DFT results

Li2TaNbS6 in R3, +1% biaxial strain in the (0001) plane by GGA-PBE → strain energy Es 1.128 meV/atom, average of the two in-plane principal stresses (tension taken as positive) 0.917 GPa
ordered InTe₀.₅Se₀.₅, sheet by PW91 (remark: doubtful) → electron affinity χ 4.2 eV
PbTiO₃ (PTO) in #221, same cell size and shape as PbHfO₃ by GGA-PBE (remark: doubtful) → reciprocal of the direction-averaged inverse hole effective mass 1.768 m0
ZnIn₂S₄ (ZIS) in #82 by r²SCAN → ΔEf -0.8 eV atom⁻¹
Mg2Cd3Zn3O8 in P3m1, +1.2% uniaxial strain along [0001] by GGA-PBEsol → strain energy Es 0.688 meV/atom, applied uniaxial stress (σ > 0 for tension) 1.462 GPa
Bi2FeAlO6 in R3, +1% uniaxial strain along [0001] by MACE-MPA-0 (machine-learned potential) → mean atomic volume 12 Å3/atom
InBAsSb in R3m by GGA-PBE → modulus of rigidity (Hill average) 36.71 GPa, E_Hill 91.86 GPa, C11 106.4 GPa, C12 36.58 GPa, C13 29.96 GPa, C33 152.2 GPa
AgCoO₂ (silver cobalt oxide) in #166, +1.5% uniaxial strain parallel to [0001] by r²SCAN → strain energy Es 2.718 meV/atom, applied uniaxial stress (σ > 0 for tension) 5.291 GPa
Li₃GaAs₂Mo₂O₁₄ in #2 by GGA-PBE → mean atomic volume 12 Å3/atom
BaSrZr2O6 in Pmm2, -1% uniaxial strain along [100] by rigid-ion Morse (force field) (remark: doubtful) → mean atomic volume 14 Å3/atom
Ba₃Sn₂TiO₉ in #123, (100) in-plane biaxial strain of +1.6% by r²SCAN → reciprocal of the direction-averaged inverse hole effective mass 1.798 m0, strain energy Es 6.463 meV/atom, average of the two in-plane principal stresses (tension taken as positive) 4.901 GPa
Pb2TiMnO6 in P4/mmm by r²SCAN (remark: doubtful: it includes the strain energy of another functional's geometry) → ΔEf -2.1 eV atom⁻¹
MgHfSi in #194 by WC → average DOS within approximately ±0.2 eV of the Fermi level 0.715 states/eV per atom
Sr2HfSnO6 in I4/m by revTPSS (remark: doubtful: it includes the strain energy of another functional's geometry) → ΔEf -2.9 eV atom⁻¹
Na₂CaZrO₄ in #12 by MACE-MPA-0+D3(BJ) (machine-learned potential) → mean atomic volume 13 Å3/atom
WTaSi₂ in #187 by GGA-PBE → ΔEf -0.2 eV atom⁻¹
Pb₂ZnSTe₂ in #156 by MACE-MPA-0+D3(BJ) (machine-learned potential) → ΔEf -0.2 eV atom⁻¹
ordered SnSe₁.₂₅S₀.₇₅ in #8, +3% uniaxial strain parallel to [001] by LDA → calculated electronic band gap 0.6 eV
GaAl₅N₅As in #156 by LDA → average DOS within approximately ±0.4 eV of the Fermi level 0.096 states/eV per atom
ordered In₀.₅Al₀.₅P₀.₅As₀.₅ in #160, +2.25% [1-100]/[0001] shear strain by GGA-PBE → strain energy Es 1.170 meV/atom, shear stress 0.666 GPa
Sr2ZrPbO6 in P4/mmm by GGA-PBE → crystal density 6.277 g/cm³, mean nearest-neighbour distance 2.266 Å, unit cell dimension a 5.962 Å, unit-cell parameter c 4.239 Å, mean distance between the strontium site and the 12 closest atoms 2.987 Å
Fe₅Co₂ in #69, (001) in-plane biaxial strain of +2.4% by GGA-PBE → distance from Fe to its farthest first-shell neighbor 2.523 Å, (001) out-of-plane strain -1.813 %
Cd5HgSe2Te4 in P3m1 by Stillinger-Weber (force field) → mean atomic volume 32 Å3/atom
Mg₃BiPAs₂ in #187 by r²SCAN → lowest zone-center optical phonon frequency (negative if imaginary) 26.20 cm-1